Computed values

Within DFT-HSE06, the (1 0 0) facet of tetragonal In2AlPAs2 [I-4m2] (8.3 Å film) is found to have a calculated direct gap Eg,dir of 1.953 eV. The (10-11) facet of trigonal CoAs2O6 [P-31m] (12.1 Å film) was studied in HISS (remark: not the ground state), where its magnetization M equals 0.33 μB per atom.